the reaction CHNH* → CNH* + H* on Mo(110) by harmonic transition-state theory on r2SCAN+rVV10//rev-vdW-DF2 (remark: the same calculation in rev-vdW-DF2 missed its lab check on barriers) -> 200 °C forward rate constant, log10(k/s⁻¹) 2.2, 300 °C forward rate constant, log10(k/s⁻¹) 4.2, 400 °C forward rate constant, log10(k/s⁻¹) 5.6, lg(k_rev/s⁻¹) at 300 °C, site-normalised, unit coverages 2.3
the reaction Mo(NH)(OH)* → Mo(OH)* + NH* on Mo/N-terminated β-Mo2N(001) by harmonic transition-state theory on r2SCAN+rVV10//rev-vdW-DF2 (remark: the same calculation in rev-vdW-DF2 missed its lab check on barriers) -> 200 °C forward rate constant, log10(k/s⁻¹) -1.7, 300 °C forward rate constant, log10(k/s⁻¹) 1.2, 400 °C forward rate constant, log10(k/s⁻¹) 3.2, lg(k_rev/s⁻¹) at 300 °C, site-normalised, unit coverages 7.4
the reaction SiH* → H* + Si* on Mo/Si-terminated tetragonal MoSi2(110) by harmonic transition-state theory on r2SCAN+rVV10//rev-vdW-DF2 (remark: the same calculation in rev-vdW-DF2 missed its lab check on barriers) -> 200 °C forward rate constant, log10(k/s⁻¹) 10.2, 300 °C forward rate constant, log10(k/s⁻¹) 10.7, 400 °C forward rate constant, log10(k/s⁻¹) 11.0, lg(k_rev/s⁻¹) at 300 °C, site-normalised, unit coverages 10.7
reaction Ta((CH3)3CNH)(NH)* → Ta((CH3)3CN)(NH)* + H* on N-terminated ε-TaN(10-11) by harmonic transition-state theory on RPBE//rev-vdW-DF2 -> 200 °C forward rate constant, log10(k/s⁻¹) 5.7, 300 °C forward rate constant, log10(k/s⁻¹) 6.9, 400 °C forward rate constant, log10(k/s⁻¹) 7.8, lg(k_rev/s⁻¹) at 300 °C, site-normalised, unit coverages -0.1
reaction W((CH3)3CN)2(N(CH3)2)* → W((CH3)3CN)2* + N(CH3)2* on W(110) by harmonic transition-state theory on rev-vdW-DF2 (remark: this method missed its lab check on barriers) -> 200 °C forward rate constant, log10(k/s⁻¹) 2.8, 300 °C forward rate constant, log10(k/s⁻¹) 4.5, 400 °C forward rate constant, log10(k/s⁻¹) 5.7, lg(k_rev/s⁻¹) at 300 °C, site-normalised, unit coverages -0.3
step in which adsorbed CH3C(O)2CHC(CH)O and adsorbed O react to give adsorbed CH3C(O)2CC(CH)O and adsorbed OH on Ru(10-15) by harmonic transition-state theory on r2SCAN+rVV10//rev-vdW-DF2 (remark: the same calculation in rev-vdW-DF2 missed its lab check on barriers) -> log10(kf/s⁻¹) at 200 °C, per site at unit coverages -5.9, log10(kf/s⁻¹) at 300 °C, per site at unit coverages -2.5, log10(kf/s⁻¹) at 400 °C, per site at unit coverages -0.2, lg(k_rev/s⁻¹) at 300 °C, site-normalised, unit coverages -2.6
the reaction Al(CH3CH(CH2)CH3)(EtCp)* → Al(EtCp)* + CH3CH(CH2)CH3* on Al/Ni-terminated NiAl(110) by harmonic transition-state theory on r2SCAN+rVV10//rev-vdW-DF2 (remark: the same calculation in rev-vdW-DF2 missed its lab check on barriers) -> 200 °C forward rate constant, log10(k/s⁻¹) 8.9, 300 °C forward rate constant, log10(k/s⁻¹) 9.5, 400 °C forward rate constant, log10(k/s⁻¹) 9.9, lg(k_rev/s⁻¹) at 300 °C, site-normalised, unit coverages 7.2
CH3CH(CH3)OH* → CH3CH(CH2)OH* + H* on Rh(111) by harmonic transition-state theory on RPBE//rev-vdW-DF2 -> 200 °C forward rate constant, log10(k/s⁻¹) 3.8, 300 °C forward rate constant, log10(k/s⁻¹) 5.2, 400 °C forward rate constant, log10(k/s⁻¹) 6.3, lg(k_rev/s⁻¹) at 300 °C, site-normalised, unit coverages 7.5, log10 of the reactive sticking coefficient at 300 °C -12.2
the reaction Al(N(CH3)2)2* + TaBr5* → Al(N(CH3)2)2Br* + TaBr4* on Al-terminated Al3Ta(110) by harmonic transition-state theory on rev-vdW-DF2 (remark: this method missed its lab check on barriers; only an estimate, as no saddle converged; further bonds break past the saddle) -> log10(kf/s⁻¹) at 200 °C, per site at unit coverages 11.3, log10(kf/s⁻¹) at 300 °C, per site at unit coverages 11.5, log10(kf/s⁻¹) at 400 °C, per site at unit coverages 11.6, lg(k_rev/s⁻¹) at 300 °C, site-normalised, unit coverages -2.8
the reaction BCl2* → BCl* + Cl* on Co(0001) by harmonic transition-state theory on r2SCAN+rVV10//rev-vdW-DF2 (remark: the same calculation in rev-vdW-DF2 missed its lab check on barriers; the saddle has no imaginary mode on a rigid slab; the saddle is mainly another motion than the bond's breaking) -> 200 °C forward rate constant, log10(k/s⁻¹) 12.4, 300 °C forward rate constant, log10(k/s⁻¹) 12.4, 400 °C forward rate constant, log10(k/s⁻¹) 12.3, lg(k_rev/s⁻¹) at 300 °C, site-normalised, unit coverages 4.2
*OSiO → *SiO + *O on the Co/Si-terminated CoSi(100) facet by harmonic transition-state theory on rev-vdW-DF2 (remark: this method missed its lab check on barriers) -> 200 °C forward rate constant, log10(k/s⁻¹) 3.6, 300 °C forward rate constant, log10(k/s⁻¹) 5.3, 400 °C forward rate constant, log10(k/s⁻¹) 6.4, lg(k_rev/s⁻¹) at 300 °C, site-normalised, unit coverages 10.0
the reaction Ti(CH3NCH2)(N(CH3)2)Cl2* → Ti(N(CH3)2)Cl2* + CH3NCH2* on Si-terminated C54-TiSi2(111) by harmonic transition-state theory on RPBE//rev-vdW-DF2 (remark: only an estimate, as no saddle converged) -> 200 °C forward rate constant, log10(k/s⁻¹) 7.2, 300 °C forward rate constant, log10(k/s⁻¹) 8.3, 400 °C forward rate constant, log10(k/s⁻¹) 9.1, lg(k_rev/s⁻¹) at 300 °C, site-normalised, unit coverages 0.8
CO2* → CO* + O* on the Si-terminated Mo3Si(110) surface by harmonic transition-state theory on rev-vdW-DF2 (remark: this method missed its lab check on barriers) -> 200 °C forward rate constant, log10(k/s⁻¹) 10.2, 300 °C forward rate constant, log10(k/s⁻¹) 10.9, 400 °C forward rate constant, log10(k/s⁻¹) 11.3, lg(k_rev/s⁻¹) at 300 °C, site-normalised, unit coverages -0.3, log10 of the reactive sticking coefficient at 300 °C -2.0
reaction TaCp(CO)2* → Ta(CO)2* + (Cp)* on Si-terminated TaSi2(10-12) by harmonic transition-state theory on RPBE//rev-vdW-DF2 (remark: the surface itself rearranges; DFT didn't follow the whole path) -> 200 °C forward rate constant, log10(k/s⁻¹) -15.9, 300 °C forward rate constant, log10(k/s⁻¹) -11.0, 400 °C forward rate constant, log10(k/s⁻¹) -7.5, lg(k_rev/s⁻¹) at 300 °C, site-normalised, unit coverages -6.8
formation of CCCC* and C* from CCCCC* on the Si-terminated (011) facet of RhSi in the MnP structure (axis convention b < a < c) by harmonic transition-state theory on RPBE//rev-vdW-DF2 -> 200 °C forward rate constant, log10(k/s⁻¹) -5.1, 300 °C forward rate constant, log10(k/s⁻¹) -1.8, 400 °C forward rate constant, log10(k/s⁻¹) 0.5, lg(k_rev/s⁻¹) at 300 °C, site-normalised, unit coverages 3.8
fragmentation of surface-bound Al(N(CH3)2)(acac) into Al(N(CH3)2) and acetylacetonate adsorbates on CoAl(110) terminated by aluminum and cobalt, acac: acetylacetonate by harmonic transition-state theory on RPBE//rev-vdW-DF2 (remark: DFT didn't follow the whole path) -> 200 °C forward rate constant, log10(k/s⁻¹) -3.9, 300 °C forward rate constant, log10(k/s⁻¹) -1.1, 400 °C forward rate constant, log10(k/s⁻¹) 0.9, lg(k_rev/s⁻¹) at 300 °C, site-normalised, unit coverages 8.4
SiHCH3* → CH3* + SiH* on Si-terminated NbSi2(10-12) by harmonic transition-state theory on r2SCAN+rVV10//rev-vdW-DF2 (remark: the same calculation in rev-vdW-DF2 missed its lab check on barriers) -> 200 °C forward rate constant, log10(k/s⁻¹) 0.5, 300 °C forward rate constant, log10(k/s⁻¹) 2.7, 400 °C forward rate constant, log10(k/s⁻¹) 4.2, lg(k_rev/s⁻¹) at 300 °C, site-normalised, unit coverages 1.3
surface reaction CH3CHCH2* → CH2CHCH2* + H* on the Si-terminated IrSi(011) surface (axes b < a < c) by harmonic transition-state theory on optB88-vdW//rev-vdW-DF2 (remark: the same calculation in rev-vdW-DF2 missed its lab check on barriers) -> 200 °C forward rate constant, log10(k/s⁻¹) 7.8, 300 °C forward rate constant, log10(k/s⁻¹) 8.8, 400 °C forward rate constant, log10(k/s⁻¹) 9.5, lg(k_rev/s⁻¹) at 300 °C, site-normalised, unit coverages 7.7, log10 of the reactive sticking coefficient at 300 °C -0.4
step in which adsorbed CH3NCCH2 and adsorbed O react to give adsorbed CH2CNCH2 and adsorbed OH on Cu(111) by harmonic transition-state theory on rev-vdW-DF2 (remark: this method missed its lab check on barriers) -> log10(kf/s⁻¹) at 200 °C, per site at unit coverages 6.9, log10(kf/s⁻¹) at 300 °C, per site at unit coverages 7.8, log10(kf/s⁻¹) at 400 °C, per site at unit coverages 8.5, lg(k_rev/s⁻¹) at 300 °C, site-normalised, unit coverages 5.3
Al(CH3)Cl2* -> Al(CH3)Cl* + Cl* on γ-TiAl(110) with Al termination by harmonic transition-state theory on r2SCAN+rVV10//rev-vdW-DF2 (remark: the same calculation in rev-vdW-DF2 missed its lab check on barriers; the slab's lower magnetic state isn't used) -> 200 °C forward rate constant, log10(k/s⁻¹) 10.1, 300 °C forward rate constant, log10(k/s⁻¹) 10.6, 400 °C forward rate constant, log10(k/s⁻¹) 11.0, lg(k_rev/s⁻¹) at 300 °C, site-normalised, unit coverages 12.1, log10 of the reactive sticking coefficient at 300 °C 0.0
the reaction CH3C* → CH2C* + H* on Al-terminated RuAl(100) by harmonic transition-state theory on RPBE//rev-vdW-DF2 -> 200 °C forward rate constant, log10(k/s⁻¹) 5.6, 300 °C forward rate constant, log10(k/s⁻¹) 6.9, 400 °C forward rate constant, log10(k/s⁻¹) 7.8, lg(k_rev/s⁻¹) at 300 °C, site-normalised, unit coverages 7.7
CH3NCH2* → CH2NCH2* + H* on Ir(111) by harmonic transition-state theory on r2SCAN+rVV10//rev-vdW-DF2 (remark: the same calculation in rev-vdW-DF2 missed its lab check on barriers) -> 200 °C forward rate constant, log10(k/s⁻¹) 5.1, 300 °C forward rate constant, log10(k/s⁻¹) 6.5, 400 °C forward rate constant, log10(k/s⁻¹) 7.5, lg(k_rev/s⁻¹) at 300 °C, site-normalised, unit coverages 5.8, log10 of the reactive sticking coefficient at 300 °C 0.0
reaction ScCp2Cl* → Sc(cyclo[CCHCHCHCH])CpCl* + H* on Al/Sc-terminated Al3Sc(111) by harmonic transition-state theory on RPBE//rev-vdW-DF2 -> 200 °C forward rate constant, log10(k/s⁻¹) 2.3, 300 °C forward rate constant, log10(k/s⁻¹) 4.0, 400 °C forward rate constant, log10(k/s⁻¹) 5.3, lg(k_rev/s⁻¹) at 300 °C, site-normalised, unit coverages 1.6, log10 of the reactive sticking coefficient at 300 °C -12.7
PtCl2(CO)2* → PtCl2(CO)* + CO* over the Si-terminated (011) facet of PtSi (b < a < c) by harmonic transition-state theory on RPBE//rev-vdW-DF2 (remark: a pose with a barely broken bond is lower; it probably has a faster way to split; only an estimate, as no saddle converged) -> 200 °C forward rate constant, log10(k/s⁻¹) 13.0, 300 °C forward rate constant, log10(k/s⁻¹) 13.1, 400 °C forward rate constant, log10(k/s⁻¹) 13.1